DFT results

Crystal  System  Functional  Remark  Result
a-SiO₂ with a surface OH coverage of 4.1 per nm²  reaction [C2H3O2]* + Ru(dmbd)(CO)3 → [C2H3O2]Ru(dmbd)(CO)2* + CO (Ru(dmbd)(CO)3 = tricarbonyl(2,3-dimethylbutadiene)ruthenium) at a full inhibitor layer of acetic acid (bound by AcOH + OH* → C2H3O2* + H2O; 3.4 per nm²), less one molecule per cell,, supercell area 1.45 nm², p_gas = 10 Pa  transition-state theory on optB88-vdW//r2SCAN+rVV10  not checked against measurements; one patch of a glass that a learned potential made; the slab has a lower form; with estimated vibrations  Arrhenius-form activation energy for release of the gaseous product from the surface at 250 °C 0.23 eV; log10 k in s⁻¹ for the product desorption step at 250 °C 10.6
OH- and NH-terminated β-Si₃N₄(0001) (6.0 OH/nm², 6.0 NH/nm²)  reaction O-H* + Ru(EtCp)2 → O-Ru(EtCp)* + EtCpH (Ru(EtCp)2 = bis(ethylcyclopentadienyl)ruthenium) at a full inhibitor layer of (dimethylamino)trimethylsilane (bound by SiMe3(NMe2) + H* → SiC3H9* + C2H7N; 2.0 per nm²), less one molecule per cell,, supercell area 1.50 nm², p_gas = 10 Pa  transition-state theory on r2SCAN+rVV10  not checked against measurements; the slab has a lower form; with estimated vibrations  Arrhenius-form activation energy for release of the gaseous product from the surface at 250 °C 1.58 eV; log10 of the product desorption prefactor in s⁻¹ (250 °C) 19.7; log10 k in s⁻¹ for the product desorption step at 250 °C 4.4
a-HfO₂ with a surface OH coverage of 6.7 per nm²  reaction [C6H6N]* + HfCp2Cl2 → Cl* + [C6H6N]Hf(C5H5)2Cl (HfCp2Cl2 = dichlorobis(cyclopentadienyl)hafnium) at a full inhibitor layer of aniline (bound by aniline + OH* → C6H6N* + H2O; 4.2 per nm²), less one molecule per cell,, supercell area 1.19 nm², p_gas = 10 Pa  transition-state theory on optB88-vdW//r2SCAN+rVV10  not checked against measurements; one patch of a glass that a learned potential made; with estimated vibrations  Arrhenius-form activation energy for release of the gaseous product from the surface at 250 °C 1.52 eV; log10 k in s⁻¹ for the product desorption step at 250 °C 3.2
a-Al₂O₃ with a surface OH coverage of 7.2 per nm²  reaction OH* + CF3C2H4SH → C3H4F3S* + H2O, supercell area 1.11 nm², p_gas = 10 Pa  transition-state theory on optB88-vdW//r2SCAN+rVV10  not checked against measurements; one patch of a glass that a learned potential made; the slab has a lower form  Arrhenius-form activation energy for release of the gaseous product from the surface at 250 °C 0.76 eV; log10 k in s⁻¹ for the product desorption step at 250 °C 8.3